Simulation summary

amorphous SiO2 with 4.1 OH per nm², reaction O-H* + MoOF4 → O-MoOF3* + HF at a full inhibitor layer of (dimethylamino)trimethylsilane (bound by SiMe3(NMe2) + H* → SiC3H9* + C2H7N; 2.8 per nm²), 1.45 nm² cell, gas at 10 Pa
functional: transition-state theory on optB88-vdW//r2SCAN+rVV10
remark: not checked against measurements; an unconfirmed saddle; one patch of a glass that a learned potential made; the slab has a lower form; with estimated vibrations
log10 of the net rate per site in s⁻¹, ignoring competing reactions (250 °C): -10.2
log10 of the net rate per site in s⁻¹, ignoring competing reactions (400 °C): -8.2
log10 of the net rate per site in s⁻¹, ignoring competing reactions (550 °C): -6.9

InGaZnO4 (amorphous, quench rate = 3 K/ps), In atom (bonded to 6 O; 3.63 Å from the defect) at an O vacancy holding two H (charge 0; as two H on metals; the missing O was bonded to 1 In, 1 Ga and 2 Zn; nearest metals Ga at 1.9 Å, Zn at 2.2 Å, In at 2.4 Å, Zn at 2.5 Å and Ga at 3.5 Å)
functional: r²SCAN
remark: such values missed their lab check, which had only other elements; a learned potential made the glass
quadrupole coupling C_Q of ¹¹⁵In: -152 MHz
field-gradient asymmetry η: 0.74